{"formula": "orthorhombic Ba1 Sn1 Sr1", "sg": "Imm2", "xc": "MACE-MPA-0 (machine-learned potential)", "B0 [GPa]": 22}
{"formula": "orthorhombic Mg2 Se3 Te1 Zn2", "sg": "Fmm2", "case": "-1.5% biaxial strain in the (001) plane", "xc": "PBE+D3(BJ)", "electron effective mass m* [m_0]": 0.14}
{"formula": "tetragonal Mn1 O6 Sr2 V1", "sg": "P4/mmm", "xc": "PET-OMat-S (machine-learned potential)", "lowest ω_opt(Γ) (< 0 if imaginary) [cm^-1]": -159.2}
{"formula": "trigonal Cd1 Te2 Zn1", "sg": "P3m1", "xc": "vdW-DF-cx", "B0 [GPa]": 46}